Calculated properties

The (101) surface of RaFAt in P4/nmm (8.3 Å film) was studied in r²SCAN, where its CBM depth below vacuum equals 1.10 eV.
Substitutional Co on the Nb site in Cr3Si-type Nb₃Si (substitution level 1/24) was studied in r2SCAN+rVV10, where its electronic DOS in a window of about ±0.4 eV centered on the Fermi energy equals 0.881 states/eV per atom.
Within LDA, a (11-20) slab of indium gallium aluminum arsenide InGaAlAs₃ in P3m1 (film 10.3 angstroms in thickness) is found to have a valence band maximum below the vacuum level of 5.24 eV.
the titanium tin tantalum sulfide TiSnTaS₆ in Cm was studied in rVV10, where its bulk modulus equals 39 GPa.
Within HSE, substitutional Ag on the Pt site in intermetallic Pt₃In₂ in P6₃/mmc (substitution level 1/24) is found to have an electronic DOS in a window of about ±0.4 eV centered on the Fermi energy of 0.175 states/eV per atom.
Substitutional Sn on the Ta site (site 2 of 2) in 6R-TaS₂ in R3m (substitution level 1/8) was studied in LDA (remark: doubtful: it includes the strain energy of another functional's geometry), where its substitutional energy equals 4.51 eV.
A (010) slab of barium strontium magnesium arsenide BaSrMgAs₂ in Cmc2₁ (film 17.3 angstroms in thickness) was studied in GW (G0W0@r2SCAN), where its theoretical minimum direct energy gap equals 1.791 eV.
Within GGA-PBEsol, substitutional Au on the vanadium site in L10 VIr in P4/mmm (substitution level 1/16) is found to have a substitutional energy of 1.45 eV.
Within HSEsol, a two-dimensional crystal of MoSeTe is found to have a valence band maximum below the vacuum level of 5.49 eV.
Within HSE, a neutral vacant Mg site (next to 9 Mg and 3 Ni) in intermetallic Mg₅Ni in P-62m (supercell of 36 atoms) is found to have an electronic DOS in a window of about ±0.4 eV centered on the Fermi energy of 0.363 states/eV per atom.
A (001) slab of lithium oxide Li₂O in P4₂/mnm (film 4.6 angstroms in thickness) was studied in HISS, where its theoretical energy gap equals 4.61 eV. In experiments on bulk Li2O (Fm-3m), the band gap is 8.0 eV (single crystal).
intermetallic MgLaYAl in F-43m was studied in GGA-PBEsol (remark: without LO-TO splitting), where its ω_max(Γ) equals 221 cm-1.
Within optB88-vdW, TiPd7 in I4/mmm is found to have an electronic DOS in a window of about ±0.2 eV centered on the Fermi energy of 0.870 states/eV per atom.
A (110) slab of intermetallic ScNi₂Al in Fm-3m (film 8.5 angstroms in thickness) was studied in optB86b-vdW, where its work function φ equals 4.01 eV.
A (110) slab of zirconium ruthenium palladium silicide Zr₂Ru₃PdSi₃ in Amm2 (film 7.1 angstroms in thickness) was studied in HSE, where its work function φ equals 4.04 eV.
Substitutional Na on the Ag site in chalcopyrite AgInS₂ in I-42d (with 25% sodium) was studied in HSE, where its theoretical maximum gap around the Fermi energy equals 1.803 eV and its theoretical energy gap between occupied and unoccupied states equals 1.803 eV. Measurements on undoped AgInS2 (chalcopyrite, I-42d) find a band gap of 1.9 eV (298 K, low-temperature form).